DFT results

Compound; Space group; System; Method; Result
orthorhombic TiWTa₂C₄; Cmmm, orthorhombic; -; HSE06 hybrid DFT; N(E) within ~0.4 eV of E_F 0.265 states/eV per atom
trigonal ordered Ta₀.₅Nb₀.₅WSe₄; P3m1, trigonal; vanadium substitutional on tungsten (site 2 of 2), 1/8 substitution; rVV10; N(E) within ~0.4 eV of E_F 0.494 states/eV per atom
monoclinic Al₄Cu₃Ir₄Mo; C2, monoclinic; -; vdW-DF; N(E) within ~0.4 eV of E_F 0.492 states/eV per atom
β-AuTi₃; Pm3̄n, cubic; Zr_Au defect, x_Zr = 25%; r2SCAN meta-GGA; N(E) within ~0.4 eV of E_F 1.204 states/eV per atom
cubic CuAu₃; Pm3̄m, cubic; Hg_Au defect, x_Hg = 4.17%; HSE06 hybrid DFT; N(E) within ~0.4 eV of E_F 0.249 states/eV per atom
NbMoSi; Pnma; -; r2SCAN meta-GGA; N(E) within ~0.4 eV of E_F 0.641 states/eV per atom
monoclinic RuSr₂LiO₆; P2₁/c, monoclinic; -; GAM; "N(E) within ~0.4 eV of E_F 0.406 states/eV per atom; electron spin polarization in an energy window around E_F 49.81 %; largest atomic spin magnetic moment 0.661 μB"
TiMnCoSn; F-43m; Mo substituting for Mn, 1 in 8; GGA-PBEsol; N(E) within ~0.4 eV of E_F 0.930 states/eV per atom